With r2SCAN meta-GGA, we obtain for a S-for-O substitution in monoclinic hafnium oxide (O site type: 3 × Hf at mean 2.08 Å, spin polarization 1 μB at q = +5 and 0 μB at q = +4) (remark: it has rearranged away from the named sites; one charge is never the lowest (negative U); the same atoms are lower as another defect; an unsure charge correction; one charge would lose its carrier to a band) a mass-weighted lattice relaxation ΔQ between the +5 and +4 charge states of 4.16 amu^½ Å and a max. atomic displacement, +5/+4 of 0.29 Å.
Calculations on a Mn-for-Si substitution in β-silicon nitride (μ_tot(q = 0) = 3 μB, μ_tot(q = -1) = 4 μB) with HSE06 hybrid DFT yield a mass-weighted lattice relaxation ΔQ between the 0 and -1 charge states of 1.20 amu^½ Å and a max. atomic displacement, 0/-1 of 0.12 Å.
With HSE06 hybrid DFT, we obtain for Al on Si's site in 4H-SiC (P63mc) (on the hexagonal site of Si, net spin 1 μB at charge 0 and 0 μB at charge -1) a mass-weighted lattice relaxation ΔQ between the 0 and -1 charge states of 0.49 amu^½ Å and a max. atomic displacement, 0/-1 of 0.04 Å.
With r2SCAN meta-GGA, we obtain for Li at an interstitial site in low quartz (silica) (μ_tot(q = +1) = 0 μB, μ_tot(q = 0) = 1 μB) (remark: one charge is never the lowest (negative U)) a mass-weighted lattice relaxation ΔQ between the +1 and 0 charge states of 4.43 amu^½ Å and a max. atomic displacement, +1/0 of 0.54 Å.